First-principles data

Formula; Space group; Case; Theory; Remark; Result
indium (In); I-43m; substitutional Sn (site 1 of 4), 1-in-29 replacement; DFT (PBE); doubtful; electronic DOS in a window of about ±0.4 eV centered on the Fermi energy 0.461 states/eV per atom
palladium(II) selenide (PdSe); P6_3/mmc; (11-20) facet, 7.6 Å thick film; DFT (r2SCAN); -; electronic DOS in a window of about ±0.4 eV centered on the Fermi energy 0.549 states/eV per atom
LiAuSn2; P-3m1; Cd substituting for Li, 1-in-9 replacement; DFT (PBEsol); -; electronic DOS in a window of about ±0.4 eV centered on the Fermi energy 0.344 states/eV per atom
(111) fcc copper surface; -; 16.8 Å thick film; DFT (r2SCAN); -; electronic DOS in a window of about ±0.2 eV centered on the Fermi energy 0.306 states/eV per atom
TiTaC2; P4/mmm; (110) surface, 13.3 Å film; DFT (r2SCAN); -; surface formation energy 1.68 J m-2
Cd2SnGeO6; R3; -; DFT (PBEsol); -; "unit cell dimension a 5.407 Å; cell parameter along the c axis 13.45 Å; theoretical density 7.492 g cm⁻³; mean nearest-neighbour distance 1.984 Å; average distance d_avg from Cd to the 3 nearest atoms 2.183 Å"
(010) Pb6SSe5 surface; C2/m; 6.6 Å thick film; DFT (PBE); -; surface formation energy 0.49 J m-2
Sc3In2N5; C2/m; -; DFT (r2SCAN); -; "unit cell dimension a 10.66 Å; cell length b 3.249 Å; cell parameter along the c axis 7.928 Å"
MnCoBiSb3; Pm; -; DFT (PBE); -; computed band gap 0.00 eV
Zn3F2Br4; I4/mmm; -; DFT (PBEsol); doubtful; hole effective mass (harmonic mean over directions) 1.127 m0
HfTaNbC3; Imm2; -; rev-vdW-DF2; -; electronic DOS in a window of about ±0.2 eV centered on the Fermi energy 0.290 states/eV per atom
BiSbTe3; R3m; two-dimensional structure, 1 monolayer; r2SCAN+D4; doubtful; ionization potential 5.26 eV
Mg3Au; P63/mmc; (0001) surface, 4.2 Å film; EAM (force field); -; surface formation energy 0.44 J m-2
InGaSeTe; P3m1; sheet, 3 layers; PBE+D3(BJ); -; energy of cleavage 0.43 J m-2
TiMoS4; Cm; -; rev-vdW-DF2; -; cell volume per atom 18.2 Å3/atom
(10-10) Zr3CN2 surface; P-3m1; 11.3 Å thick film; PET-MAD-S 1.6 (machine-learned potential); -; surface formation energy 2.89 J m-2
CuAlGeSe4; I-4; Zn substituting for Al, 1-in-5 replacement; MACE-MPA-0 (machine-learned potential); -; energy of substitution 0.95 eV
Bi2Sb2SeS3Te2; Pm; -; PBE+D3(BJ); -; enthalpy of mixing ΔH_mix from the R3m end members BiSbSe2Te and BiSbS2Te 2.303 meV per atom
AgAl; R-3m; -; DFT (PBEsol); -; "unit cell dimension a 2.920 Å; cell parameter along the c axis 13.18 Å"
L12 AuAg3; Pm-3m; Pt substituting for Au, 1-in-8 replacement; DFT (r2SCAN); -; "unit cell dimension a 4.101 Å; mean dopant–neighbour distance over the 12 closest atoms 2.881 Å; relative change in mean atomic volume -0.578 %"
Ti3WC2; Ima2; neutral Ti vacancy (site 2 of 2), 24-atom cell; r2SCAN+SOC; -; electronic DOS in a window of about ±0.4 eV centered on the Fermi energy 0.541 states/eV per atom
SnAl2O4; Ama2; -; revPBE; doubtful: it includes the strain energy of another functional's geometry; formation energy from the elements -2.36 eV/atom
HfZr2CN2; P3m1; -; DFT (r2SCAN); -; electronic DOS in a window of about ±0.4 eV centered on the Fermi energy 0.284 states/eV per atom
SnSi11; Pmm2; -; DFT (r2SCAN); -; cell volume per atom 21.1 Å3/atom